DFT results

formula	space group	system	theory	remark	formation energy with Fermi level in mid gap [eV]	most stable charge with Fermi level in mid gap [e]
B-Nb$_2$O$_5$	-	Y$_\text{Nb}$, using elemental reference phases for the atomic chemical potentials	rev-vdW-DF2 with HSE06 band edges	not checked against measurements	0.79	-2
rhombohedral ZnInGaO$_4$	R3m, rhombohedral	Co$_\text{Zn}$, using elemental reference phases for the atomic chemical potentials	r2SCAN with HSE06 band edges	not checked against measurements	0.49	1
w-AlN	-	H$_\text{i}$, using elemental reference phases for the atomic chemical potentials	r2SCAN with HSE06 band edges	not checked against measurements	1.78	1
c-Si	-	Zn$_\text{i}$, using elemental reference phases for the atomic chemical potentials	r2SCAN with HSE06 band edges	a lower state may be missing; not checked against measurements	2.42	1